Simulation summary

[the study of adsorption in HSE06 (starting from r²SCAN's structures)] CuAu (Pmma), (100) surface: adsorption energy of O by HSE06 = 2.26 eV, adsorption energy of OH by HSE06 = 0.90 eV, adsorption energy of O less that of OH by HSE06 = 1.36 eV
[the study of adsorption in HSE06 (starting from r²SCAN's structures)] (013) Al2Ag6Mg surface (Immm): adsorption energy of O by HSE06 = -0.71 eV
[the study of adsorption in HSE06 (starting from r²SCAN's structures)] (10-14) CoNiO2 surface (R-3m): adsorption energy of O by HSE06 = 3.18 eV
[the study of adsorption in HSE06 (starting from r²SCAN+rVV10's structures)] MgHgSe2 (Pmn21), (010) surface: adsorption energy of O by HSE06 = 1.99 eV, adsorption energy of S by HSE06 = 0.98 eV, adsorption energy of O less that of S by HSE06 = 1.01 eV